According to PET-OMat-S (machine-learned potential), tetragonal Au2ZnGeTe4 (space group I-4, tetragonal) has an E_f of -0.2 eV per atom.